Task: estimate the DD-PBE0 on HSE06 geometries result for a vacancy on the Si sublattice in beta-Si3N4 (charge 0, spin 1, about Cs symmetry, nucleus: N with 1 N at 1.50 Å and 2 Si at 1.73 to 1.77 Å, part of the defect, 3.86 Å from the atom with the most spin).
Answer: ¹⁴N Fermi contact hyperfine constant -0.19 MHz, ¹⁴N dipolar HFCC A_dip (A∥ = A_iso + 2A_dip) 0.06 MHz, ¹⁴N nuclear quadrupole coupling constant 6.87 MHz and N↑ − N↓ in the atom's Voronoi cell -0.001 electrons

Q: What does r2SCAN on HSE06 geometries give for an Al-on-Si substitution in sinoite (Si2N2O) (charge 0, spin 1/2, about C1 symmetry, nucleus: N with 3 Si at 1.71 to 1.73 Å, 2.77 Å from the atom with the most spin) (remark: in a test radical the isotropic part was over 25% off the all-electron value)?
A: The ¹⁴N Fermi contact hyperfine constant is 2.03 MHz and the ¹⁴N dipolar HFCC A_dip (A∥ = A_iso + 2A_dip) is 2.73 MHz.

Task: estimate the r2SCAN on HSE06 geometries result for a defect pair of interstitial H and a vacancy on the N sublattice in hexagonal BN (at the measured lattice, charge +1, spin 1/2, about Cs symmetry, nucleus: N with 3 B at 1.42 to 1.45 Å, 3.04 Å from the atom with the most spin, mean of 2 alike) (remark: this charge is never the stable one; in a test radical the isotropic part was over 25% off the all-electron value).
Answer: ¹⁴N Fermi contact hyperfine constant 3.11 MHz and ¹⁴N dipolar HFCC A_dip (A∥ = A_iso + 2A_dip) 1.07 MHz

Q: What does PBEsol on HSE06 geometries give for a defect pair of interstitial H and a vacancy on the Ga sublattice in hexagonal GaN (charge +1, spin 3/2, about Cs symmetry, nucleus: N with 3 Ga at 1.94 to 1.95 Å, with the most spin, mean of 3 alike) (remark: a state with opposed spins is lower; the ground state is unsure)?
A: The ¹⁴N Fermi contact hyperfine constant is 7.15 MHz, the ¹⁴N dipolar HFCC A_dip (A∥ = A_iso + 2A_dip) is 9.38 MHz, the ¹⁴N nuclear quadrupole coupling constant is 2.51 MHz and the N↑ − N↓ in the atom's Voronoi cell is 0.645 electrons.

Task: estimate the PBEsol on HSE06 geometries result for a N-on-O substitution in B1 MgO (charge 0, spin 1/2, about D3d symmetry, nucleus: N with 6 Mg at 2.13 to 2.14 Å, part of the defect and with the most spin).
Answer: ¹⁴N Fermi contact hyperfine constant 11.5 MHz, ¹⁴N dipolar HFCC A_dip (A∥ = A_iso + 2A_dip) 31.4 MHz, ¹⁴N nuclear quadrupole coupling constant 6.06 MHz and N↑ − N↓ in the atom's Voronoi cell 0.695 electrons

Q: What does DD-PBE0 on HSE06 geometries give for a defect pair of interstitial H and a vacancy on the Al sublattice in wurtzite AlN (P63mc, hexagonal) (charge -1, spin 1/2, about Cs symmetry, nucleus: N with 3 Al at 1.80 to 1.82 Å, 3.36 Å from the atom with the most spin, mean of 2 alike)?
A: The ¹⁴N Fermi contact hyperfine constant is 4.84 MHz, the ¹⁴N dipolar HFCC A_dip (A∥ = A_iso + 2A_dip) is 2.53 MHz and the N↑ − N↓ in the atom's Voronoi cell is 0.049 electrons.

Task: estimate the PBEsol on HSE06 geometries result for a defect pair of a N-on-O substitution and a Li-on-Zn substitution in InGaZnO4 (P2/m, monoclinic) (Ga and Zn ordered in rows, charge +3, spin 1/2, on the O site with 2 Ga and 2 Zn at a mean 1.99 Å, about C1 symmetry, nucleus: N with 2 O at 1.32 to 1.38 Å and 1 Li at 1.86 Å, part of the defect and with the most spin).
Answer: ¹⁴N Fermi contact hyperfine constant 22.3 MHz, ¹⁴N dipolar HFCC A_dip (A∥ = A_iso + 2A_dip) 34.3 MHz, ¹⁴N nuclear quadrupole coupling constant 5.11 MHz and N↑ − N↓ in the atom's Voronoi cell 0.553 electrons

Task: estimate the HSE06 result for a defect pair of a vacancy on the O sublattice and a N-on-O substitution in hafnon (HfSiO4) (charge +2, spin 1/2, about Cs symmetry, nucleus: N with 1 Si at 1.77 Å and 2 Hf at 2.20 to 2.26 Å, part of the defect and with the most spin).
Answer: ¹⁴N Fermi contact hyperfine constant 26.0 MHz, ¹⁴N dipolar HFCC A_dip (A∥ = A_iso + 2A_dip) 39.4 MHz, ¹⁴N nuclear quadrupole coupling constant 5.29 MHz, nuclear quadrupole coupling asymmetry η 0.42, N↑ − N↓ in the atom's Voronoi cell 0.870 electrons and s-orbital spin population in the atom's PAW sphere 0.020 electrons

Task: estimate the PBEsol on HSE06 geometries result for a defect pair of a N-on-O substitution and a B-on-Si substitution in low quartz (SiO2) (charge -1, spin 1/2, about C1 symmetry, nucleus: N with 1 B at 1.53 Å and 1 Si at 1.69 Å, part of the defect and with the most spin).
Answer: ¹⁴N Fermi contact hyperfine constant 19.1 MHz, ¹⁴N dipolar HFCC A_dip (A∥ = A_iso + 2A_dip) 37.1 MHz, ¹⁴N nuclear quadrupole coupling constant 5.37 MHz and N↑ − N↓ in the atom's Voronoi cell 0.816 electrons